First-principles data

Crystal, Space group, Case, Method, Remark, Result, measured
C₂TaV, P3, -, HSE12s+SOC, -, "near-Fermi-level density of states (DOS, window half-width ≈ 0.4 eV) 0.355 states/eV per atom", -
MoS₃SeW, P2/m, "two-dimensional structure, 1 layer", TM, doubtful, EA 3.8 eV, -
Ag₂AuSr, R3m, -, DFT (r2SCAN), -, unit cell dimension a 4.709 angstrom; c-axis length 15.38 angstrom, -
Cs₂SnTe₄Zn, I-42m, -, hybrid DFT (HSE06), -, E_form -0.8 eV per atom, -
Pd2NiSi4, C2/m, -, HSE12s, -, "near-Fermi-level density of states (DOS, window half-width ≈ 0.4 eV) 0.283 states/eV per atom", -
HfN₄Nb₂Zr, C2/m, -, r²SCAN+D3(BJ)+SOC, -, "near-Fermi-level density of states (DOS, window half-width ≈ 0.4 eV) 0.258 states/eV per atom", -
ZrTi2Fe3, P4/mmm, "neutral Fe vacancy (next to 6 Fe, 4 Ti and 4 Zr), 54-atom cell, from the pure elements", DFT (r2SCAN), doubtful, energy of formation 0.9 eV, -
Sb₈Se₃, C2/m, "Se-site S (3-fold site), 1 in 9", HSE06+D3(BJ), -, "near-Fermi-level density of states (DOS, window half-width ≈ 0.4 eV) 0.121 states/eV per atom", -
Si, P2₁/m, "(010) facet, 7.7 Å film, hydrogen-capped", hybrid DFT (HSE06), -, computed direct band gap 2.782 eV; surface energy referenced to the bulk and molecular H₂ 0.064 J/m^2, bulk Si (Fd-3m): smallest direct gap 3.4 eV (300 K)
Ag₄CuIn, Amm2, "(010) facet, 7.4 Å film", DFT (r2SCAN), -, electron work function 4.1 eV, -
Ta2MoSe4Te2, P3m1, "Sb substituting for Te (site 2 of 2), 1 in 8", r²SCAN+SOC, "doubtful: the cells may differ in a second way, such as a distortion that only some of them made, so their differences needn't come from the stated change", "near-Fermi-level density of states (DOS, window half-width ≈ 0.4 eV) 0.528 states/eV per atom", -
Si8C7Ge, Pmm2, "N substituting for C (site 2 of 5), 1 in 14", DFT-PBEsol, -, substitution energy -0.4 eV, -
Ge₅Si₂Sn, I-4, -, OFR2, -, cell volume per atom 23 Å3/atom, -
AuBaPd₂, R-3m, "(11-20) facet, 6.9 Å film", HISS, -, "near-Fermi-level density of states (DOS, window half-width ≈ 0.2 eV) 0.261 states/eV per atom", -
GaGePt₂Sr, P4/nmm, -, r²SCAN+D3(BJ), -, cell volume per atom 19 Å3/atom, -
La₂PPt₂Sb, P3m1, -, DFT-PBEsol, -, cell volume per atom 23 Å3/atom, -